Relaxed structures from a DFT study of an ordered monolayer of the carboxylic acid C11H5F17O2 (R-COOH → RCOO* + ½ H2, R = 1H,1H,2H,2H-perfluorodecyl) on bare Cu(110)

They can include metastable forms, forms that only their symmetry keeps from distorting, and reference structures, such as a clean host or a free molecule. Many lattices were held, and may come from another functional. Learned potentials proposed many of the starting structures, and made any amorphous part.

A slab (11 C, 24 Cu, 17 F, 4 H and 2 O atoms), relaxed in rev-vdW-DF2 with the first 8 atoms held:
58
Lattice="-5.035 3.5603 0 -5.035 -3.5603 0 0 0 42" pbc="T T F"
Cu -6.294 -1.78 1
Cu -3.776 -1.78 1
Cu -6.294 1.78 1
Cu -3.776 1.78 1
Cu -7.553 0 2.259
Cu -5.035 0 2.259
Cu -2.518 0 2.259
Cu 0 0 2.259
Cu -6.296 -1.783 3.547
Cu -3.78 -1.78 3.561
Cu -6.294 1.783 3.56
Cu -3.772 1.78 3.552
Cu -10.064 -0.002 4.847
Cu -5.035 0 4.835
Cu -7.557 0.009 4.85
Cu -2.524 -0.007 4.856
Cu -6.277 -1.786 6.049
Cu -3.794 1.778 6.136
Cu -3.754 -1.778 6.213
Cu -6.314 1.785 6.153
Cu -5.02 0.034 7.347
Cu -7.563 -0.062 7.389
Cu -2.523 0.061 7.431
Cu -5.021 3.527 7.379
O -6.479 -0.671 8.974
O -1.278 0.618 9.001
C -6.012 -1.77 9.438
H -4.288 0.336 10.099
H -4.075 -2.179 10.227
C -4.998 -1.672 10.563
C -4.741 -0.213 10.944
H -5.694 0.284 11.178
H -5.381 -2.257 11.415
F -3.099 2.136 11.587
F -2.545 -0.501 11.84
C -3.824 -0.058 12.134
C -3.724 1.436 12.598
F -4.995 1.925 12.722
F -4.272 -0.814 13.199
F -7.286 0.356 13.404
F -6.715 -2.318 13.791
C -2.959 1.702 13.94
C -7.944 -0.348 14.376
F -9.221 0.117 14.472
F -3.572 0.997 14.933
F -6.535 2.135 15.242
F -5.942 -0.545 15.654
C -7.225 -0.094 15.752
C -7.192 1.413 16.198
F -3.436 -1.685 16.301
F -7.876 -0.803 16.72
F -0.794 0.38 17.111
F -5.19 1.234 17.499
C -6.481 1.665 17.573
C -1.412 -0.398 18.028
F -2.659 0.075 18.236
F -7.128 0.967 18.552
F -0.721 -0.323 19.188

A slab (24 Cu atoms), relaxed in rev-vdW-DF2 with the first 8 atoms held:
24
Lattice="-5.035 3.5603 0 -5.035 -3.5603 0 0 0 42" pbc="T T F"
Cu -6.294 -1.78 1
Cu -3.776 -1.78 1
Cu -6.294 1.78 1
Cu -3.776 1.78 1
Cu -7.553 0 2.259
Cu -5.035 0 2.259
Cu -2.518 0 2.259
Cu 0 0 2.259
Cu -6.294 -1.78 3.584
Cu -3.776 -1.78 3.583
Cu -6.294 1.78 3.583
Cu -3.776 1.78 3.583
Cu -7.552 0 4.853
Cu -5.035 0 4.853
Cu -2.518 0 4.853
Cu 0 0 4.853
Cu -6.294 -1.78 6.204
Cu -3.776 -1.78 6.204
Cu -6.294 1.78 6.204
Cu -3.776 1.78 6.204
Cu -7.553 0 7.394
Cu -5.035 0 7.394
Cu -2.518 0 7.395
Cu 0 0 7.395

A slab (24 Cu atoms), relaxed in rev-vdW-DF2 with the first 8 atoms held:
24
Lattice="5.035 0 0 0 7.1206 0 0 0 42" pbc="T T F"
Cu 1.259 1.78 1
Cu 3.776 1.78 1
Cu 1.259 5.34 1
Cu 3.776 5.34 1
Cu 0 0 2.259
Cu 2.518 0 2.259
Cu 0 3.56 2.259
Cu 2.518 3.56 2.259
Cu 1.259 1.78 3.578
Cu 3.776 1.78 3.578
Cu 1.259 5.341 3.579
Cu 3.776 5.341 3.579
Cu 0 0.003 4.846
Cu 2.518 0.003 4.846
Cu 0 3.558 4.846
Cu 2.517 3.558 4.846
Cu 1.258 1.78 6.199
Cu 3.776 1.78 6.199
Cu 1.259 5.341 6.189
Cu 3.776 5.34 6.189
Cu 2.518 3.565 7.381
Cu 5.034 3.565 7.381
Cu 0 7.116 7.381
Cu 2.517 7.116 7.38
